Computed values

Na₃Nd₂SmTe₆ (space group C2/m); r2SCAN+rVV10; me* along b: 0.39 m0; electron effective mass along the a axis: 0.39 m0; conduction-band effective mass normal to the (001) plane: 0.56 m0
(O₂)Bi₂F₆ (space group Cmce); r2SCAN+rVV10; electron effective mass along the a axis: 3.2 m0; effective mass of electrons along the crystallographic c axis: 22 m0; me* along b: 36 m0
FeTiO3 (space group Cc); r2SCAN+U; electron effective mass along a direction 11° from [100]: 2.8 m0; electron effective mass along a direction 11° from the reciprocal axis c*: 3.1 m0; me* along b: 3.9 m0
Ba₄In₂Se₂S₅ (space group P4/mbm); r2SCAN+rVV10; effective mass of electrons in the (001) plane: 0.50 m0; effective mass of electrons along the crystallographic c axis: 0.32 m0
MnSc₂TiO₆ (space group R3); r2SCAN+U; effective mass of electrons in the (001) plane: 6.3 m0; effective mass of electrons along the crystallographic c axis: 8.4 m0
C₁₃H₁₄O₃S (space group P1̄); r2SCAN+rVV10; electron effective mass along the a axis: 2.6 m0
K2InTiI6 (space group P1); r2SCAN+U+rVV10; me* (16° from [001]): 4.9 m0; effective electron mass at 15° to the [101̄] direction: 14 m0
Ba2MgP2 (space group Cmc21); r2SCAN+rVV10; electron effective mass along the a axis: 0.26 m0; effective mass of electrons along the crystallographic c axis: 0.75 m0; me* along b: 0.92 m0